First-principles data

Crystal & Space group & System & Theory & Remark & Result \\
\hline
Ge(100)-(2×1), with one H on each dimer atom, after adsorbing 0.8 HF per nm² & - & 1.28 nm² cell & r2SCAN+rVV10 & a rebuilt layer, which a real surface needn't reach & mean Bader charge before the modification (surface Ge bonded to 1 F of the added atoms) 0.31 e; mean Bader charge after the modification (surface Ge bonded to 1 F of the added atoms) 0.66 e; mean length of the intact back bonds to Ge before the modification (surface Ge bonded to 1 F of the added atoms) 2.464 Å; mean length of the intact back bonds to Ge after the modification (surface Ge bonded to 1 F of the added atoms) 2.470 Å \\
InGaZnO4 & P2/m & Si on Ga's site next to a vacancy of In, with its cations ordered, on the In site with 6 O neighbours at a mean 2.19 Å, net spin 1 μB at charge -1 and 0 μB at charge -2 & DD-r2SCAN + one-dimensional multiphonon theory with HSE06 coupling & from an extrapolated curve; such values missed their lab check badly, and real capture can be far faster & direct multiphonon capture cross-section at 300 K (hole capture at charge -2) 5.4e-15 cm² \\
a single Pd adatom on Ru(0001) & - & - & transition-state theory on RPBE with r2SCAN+rVV10's prefactor & the same calculation in r2SCAN+rVV10 missed its lab check on barriers; only a scale, as the barrier is under 3 kT & rate per path of hopping in the easiest direction (250 °C) 1e+11 s⁻¹; rate per path of hopping in the easiest direction (400 °C) 2e+11 s⁻¹ \\
reactant complex of the gas-phase silylation Co(acac)2 + SiHCl3 → Co(SiCl3)(acac) + Hacac & - & quartet; Hacac: acetylacetone (enol), acac: acetylacetonate & ωB97M-V//ωB97X-D3(BJ) & not checked against measurements & enthalpy at 298 K relative to the separated reactants -26.8 kJ/mol \\
Cl on O's site in amorphous In-Ga-Zn oxide (In:Ga:Zn = 2:3:1) & - & mean over sites & DD-PBE0 + transition-state theory with r2SCAN prefactors & a learned potential made the glass; not checked against measurements; a lower hop is often missed; one hop doesn't show how mobile it is & log10 of the lowest-barrier hop's rate per second (charge +1, Cl moves to another place, at 100 °C) -4.1; log10 of the lowest-barrier hop's rate per second (charge +1, Cl moves to another place, at 250 °C) 0.9; log10 of the lowest-barrier hop's rate per second (charge +1, Cl moves to another place, at 400 °C) 3.7 \\
HCOO adsorbed on Ir(211) precovered with 1.8 CH2CHCH2 per nm² & - & 1.09 nm² cell & optB88-vdW//rev-vdW-DF2 & the same calculation in rev-vdW-DF2 missed its lab check on clean surfaces & formation energy (against H2O(g), CH4(g) and H2(g)) 0.35 eV; change in adsorption energy from the clean surface (positive if weaker) 0.04 eV \\
Si(100)-(2×1):H with one H bonded to each Si of every dimer & - & gain peak (mostly the antisymmetric deformation of CH3 bonded to C; the lower in wavenumber of 2 such) in the infrared difference spectrum (after less before, reacting groups only, field normal to the surface, 20 cm-1 line width) of the step Si-H* + Hf(NEt2)4 → Si-Hf(NEt2)3* + HNEt2, cell covering 1.2 square nanometres & r2SCAN+rVV10 & not checked against measurements; the product may have lower forms & infrared intensity gained (per cell, as that of one line of the same height) 10 km/mol \\
SiC & P63mc & S on C's site at the Si core of the Frank partial of vacancy type, 4H polytype, Burgers vector 1/4[0001], line along ⟨11-20⟩, fault plane (0001), lowest core structure found, one defect per 12.3 Å of line & r2SCAN meta-GGA & this method missed its lab check in Si & binding energy to the dislocation (positive if they attract, charge +2) 1.79 eV; binding energy to the dislocation (positive if they attract, charge +1) 2.40 eV; binding energy to the dislocation (positive if they attract, charge 0) 3.65 eV \\
m-HfO₂ & - & N at an interstitial site paired with Hf-site Sn (Nᵢ–Sn_Hf), lowest-energy configuration for each charge state & DD-r2SCAN & not checked against measurements & relaxation volume (charge -3, Fermi level at the valence band top) 9.2 Å³; relaxation volume (charge -3, Fermi level at the conduction band bottom) 5.5 Å³; slope of the formation energy with tensile biaxial strain in the (001) plane (charge -3, Fermi level at the valence band top) 11 meV/%; slope of the formation energy with tensile strain under uniaxial stress along [100] (charge -3, Fermi level at the valence band top) -110 meV/% \\
five-coordinate site of GaF₃(011̄2) & - & ligand transfer F* + Ga(NMe2)3 → NMe2* + GaF(NMe2)2, which hands NMe2 to a top Ga atom (originally bonded to 5 F), simulation cell with a 2.01 nm² cross-section parallel to the surface & RPBE//r2SCAN+rVV10 & r2SCAN+rVV10 missed its lab check on barriers; a higher saddle may lie on the way; a lower path may exist; the saddle may be that of another motion & activation barrier (from the adsorbed state) 0.73 eV; transition-state energy (relative to the separated reactants) 0.41 eV; reverse barrier (from the adsorbed products) 0.54 eV \\
SiH₄ adsorbate on a tetragonal MoSi₂(112) slab with Si termination and a pre-existing Cl adlayer of 4.8 atoms nm⁻² & - & 1.24 nm² of surface per periodic cell & optB88-vdW//rev-vdW-DF2 & the same calculation in rev-vdW-DF2 missed its lab check on clean surfaces & adsorption energy (negative if bound) -0.28 eV; change in adsorption energy from the clean surface (positive if weaker) -0.01 eV \\
α-cristobalite SiO2(101) with 2.4 OSiMe3 and 2.4 OH per nm² & - & N atom (in a molecule with no bond to the surface; bonded to 2 C and Mo; one of 2 alike) of intact adsorbed Mo(NtBu)2(NMe2)2, coverage 0.61 per nm² & r2SCAN on r2SCAN+rVV10 geometries & one of several forms of this termination & Bader charge of N (ground state) -1.23 e; Bader charge of N (with the core hole, counting its charge) -1.19 e; adsorbate's gain of Bader electrons with the core hole (which overstates the charge transfer) 0.06; range of the initial-state N 1s shifts over the like atoms (highest less lowest) 0.10 eV \\
H₂ on Rh(111) with 2.5 preadsorbed MeCp ligands per nm² & - & 1.57 nm² of surface per periodic cell & RPBE//rev-vdW-DF2 & the same calculation in rev-vdW-DF2 missed its lab check on clean surfaces; an adsorbed state may be short-lived; only a state on top of the layer, and a chemisorbed one may have been missed; it may split as it lands & adsorption energy (negative if bound) 0.01 eV \\
amorphous Ga-Zn-O with Ga:Zn = 1:1 & - & Zn atom (bonded to 4 O at 1.87 to 1.98 Å), non-defective cell, melt-quench realization 5 & HSE06 on r2SCAN geometries & such values missed their lab check; a learned potential made the glass & quadrupole coupling C_Q of ⁶⁷Zn 27.3 MHz \\
the aqueous cleavage of the Ge-Ge bond of GeH2(GeH3)-GeH3 (a cluster model of germanium) by HF2⁻ & - & 6 further explicit waters, etchant at 1 mol/L, direct path with no adduct & B3LYP-D4/C-PCM & this method missed its lab check; rough, as its top isn't a saddle; ωB97M-V's barriers for Ge and SiGe are far above those from measured etch rates & Gibbs energy rise at 25 °C (between the two points that set ωB97M-V's barrier) 160.1 kJ/mol \\
Cu2O & Pn-3m & interstitial P, in the lowest form on its migration path & DD-r2SCAN & a rival form or path lies close; not checked against measurements & lowest principal value of the elastic dipole (positive if it expands the crystal) (charge +1, Fermi level at the valence band top) 10.2 eV; middle principal value of the elastic dipole (positive if it expands the crystal) (charge +1, Fermi level at the valence band top) 11.3 eV; highest principal value of the elastic dipole (positive if it expands the crystal) (charge +1, Fermi level at the valence band top) 11.5 eV \\
alpha-Al₂O₃ & - & Al-site Pt (Pt_Al), net magnetization 1 μB (q = -2), 0 μB (q = -3) & r2SCAN + one-dimensional multiphonon theory with HSE06 coupling & one charge is never the lowest (negative U); depends on where the coupling is taken; such values missed their lab check badly, and real capture can be far faster & direct multiphonon capture cross-section at 300 K (electron capture at charge -2) 4.7e-21 cm² \\
pristine Al(111) & - & band of the Al-Cl stretch of Cl bonded to Al and Mo (the higher in wavenumber of 2 such; 2 modes per cell) at the reacting site after the step MoCl4* → MoCl3* + Cl* (earlier: MoCl5 dissociates at its bond to Cl), cell covering 1.1 square nanometres & r2SCAN+rVV10 & such values missed their lab check in r2SCAN+rVV10; the product may have lower forms & harmonic wavenumber of the band's lowest mode 421 cm-1; harmonic wavenumber of the band's highest mode 452 cm-1 \\
otherwise clean GaAs(001)-c(4×4)α & - & reaction H2(g) + CH3* → H* + CH4(g) (exchange with a surface group; the molecule's H atom bonds to the surface group's C atom, and the rest of the molecule stays on the surface) at a surface Ga atom, a neighbouring As bears H, the dimer is the middle one of its block, 1.28 nm² cell & transition-state theory on HSE06-D3(BJ)//r2SCAN+rVV10 & not checked against measurements & log10 of the rate of crossing the barrier in s⁻¹ (from the gas at 1 Torr, per free site, 400 °C) -8.9 \\
a free-standing (001) film of 3 cation layers cut from β (C2/m) Ga2O3 & - & indexed on a 12.2 × 3.0 × 5.8 Å cell, bare & r2SCAN+rVV10 & not checked against measurements; it may have no barrier to the lower form; only metastable & effective coordination number in cation layer 3 (counted from the face with the higher vacuum level) 4.0 \\
intermediate of the gas-phase ligand exchange Ni(acac)2 + Al(CH3)2Cl → Ni(acac)Cl + Al(acac)(CH3)2 & - & triplet, with both the old and the new bonds; acac: acetylacetonate & PBE0-D3(BJ)//ωB97X-D3(BJ) & not checked against measurements; a ground state's spin is unsure & enthalpy at 298 K relative to the separated reactants -146.5 kJ/mol \\
a shorted capacitor of tetragonal (P4mm) BaTiO3 (001) on SrO-ended SrRuO3(001) and under Pt(001) & - & 17 cation planes thick, ending in TiO2, cubic perovskite SrRuO3 and fcc Pt strained to fit the film, abrupt single-domain model, polarized away from the top interface, planes counted from the interface that the polarization points away from & r2SCAN+rVV10 & not checked against measurements & out-of-plane polar cation-anion offset in cation plane 13 0.13 Å; out-of-plane polar cation-anion offset in cation plane 14 0.12 Å; out-of-plane polar cation-anion offset in cation plane 15 0.13 Å; out-of-plane polar cation-anion offset in cation plane 16 0.12 Å; out-of-plane polar cation-anion offset in cation plane 17 0.10 Å \\
amorphous In-Ga-O with In:Ga = 1:5 & - & Ga atom (bonded to 4 O at 1.85 to 1.88 Å) (the lower in coupling of 2 such), non-defective cell, melt-quench realization 5 & HSE06 on r2SCAN geometries & such values missed their lab check; a learned potential made the glass & quadrupole coupling C_Q of ⁷¹Ga 6.7 MHz \\
the reaction (CH3)2NNH2* → CH3N(CH2)NH2* + H* on Mo(110) precovered with 4.5 N(CH3)2 per nm² & - & 1.12 nm² cell & rev-vdW-DF2 & the barrier may be too high, as the path starts above the reactants' lowest state; the layer rearranges into a higher form than its reference, and a lower one may exist & C-H distance in the transition state (breaking bond) 1.42 Å; magnitude of the transition state's imaginary frequency (rigid slab) 1036 cm-1; net Bader charge on the adsorbate in the transition state -0.34 e; zero-point correction to the forward barrier -0.16 eV \\
NbN & P-6m2 & Fe on N's site & RPBE on r2SCAN geometries & - & magnetic moment of Fe 0.24 μB \\
gas-phase conversion of AlH(CH₃)I to AlHI₂ via protonolysis by HI with release of CH₄ & - & - & transition-state theory with Eckart tunneling on r2SCAN-D4//ωB97X-D3(BJ) & the same calculation in ωB97M-V missed its lab check on rates & log10 of the rate constant in cm³ molecule⁻¹ s⁻¹ (100 °C, high-pressure limit) -13.6; log10 of the rate constant in cm³ molecule⁻¹ s⁻¹ (200 °C, high-pressure limit) -13.5; log10 of the rate constant in cm³ molecule⁻¹ s⁻¹ (300 °C, high-pressure limit) -13.5; log10 of the rate constant in cm³ molecule⁻¹ s⁻¹ (400 °C, high-pressure limit) -13.4 \\
hydroxyl-covered wurtzite-type ZnO(0001) bearing 5.6 bridge-bonded OH groups per square nanometer & - & N atom (bonded to 2 C and Hf; one of 2 alike) of intact adsorbed HfCp(NMe2)3, θ = 0.92 nm⁻² & r2SCAN+rVV10 & the slab has an unscreened polarization field; partly dissociated, with a bond stretched by over 18%; a bond of the surface opens & shortest bond length N-C 1.44 Å; longest bond length N-C 1.45 Å; bond length N-Hf 2.07 Å; height above the adsorbate-free surface's top heavy atom 3.4 Å \\
cubic SrTiO3 & Pm-3m & Rh on Sr's site & DD-RSH-CAM & - & distance from the Rh atom to its nearest neighbour, O (charge 0) 2.12 Å; displacement of the Rh atom from the lattice site (charge 0) 0.96 Å; distance from the Rh atom to its nearest neighbour, O (charge -1) 2.06 Å; displacement of the Rh atom from the lattice site (charge -1) 1.65 Å \\
ZnF₂(110) + 1 ZnF₂ unit & - & reaction Zn(HCOO)* + F* + HCOOH(g) → Zn(HCOO)2* + HF(g) at the added Zn atom (originally bonded to 5 F), simulation cell with a 1.65 nm² cross-section parallel to the surface & HSE06-D3(BJ)//r2SCAN+rVV10 & not checked against measurements & reaction energy of the ligand's uptake -0.48 eV \\
a single Ti adatom on Ag(111) under 3% of biaxial tension & - & - & transition-state theory on r2SCAN+rVV10 & not checked against measurements; only a scale, as the barrier is under 3 kT & rate per path of hopping in the easiest direction (25 °C) 6.9e+11 s⁻¹; rate per path of hopping in the easiest direction (100 °C) 8.5e+11 s⁻¹; rate per path of hopping in the easiest direction (250 °C) 1.1e+12 s⁻¹; rate per path of hopping in the easiest direction (400 °C) 1.2e+12 s⁻¹ \\
trigonal Ni₂Al₃ & P3̄m1, no. 164 & Nb diffusion by exchange with a vacancy, substitutional on the Ni site, paired with a Ni vacancy, chemical potentials limited by the elemental phases or spontaneous vacancy formation, competing compounds neglected & PBEsol on r2SCAN geometries & the same calculation in r2SCAN missed its lab check; may not be converged with the cell's size; an upper bound; diffusion in real samples may be far faster & activation energy of diffusion with equilibrium vacancies (Ni-rich) 2.89 eV; activation energy of diffusion with equilibrium vacancies (Al-rich) 1.34 eV \\
MoBr adsorbed on Si-terminated Mo₃Si(110) precovered with 8.9 O per nm² & - & 1.35 nm² of surface per periodic cell & RPBE//rev-vdW-DF2 & the same calculation in rev-vdW-DF2 missed its lab check on clean surfaces; the surface itself rearranges; the layer rearranges into a lower form than its reference & formation energy (against Mo(s), HBr(g) and H2(g)) -0.40 eV; change in adsorption energy from the clean surface (positive if weaker) 0.36 eV \\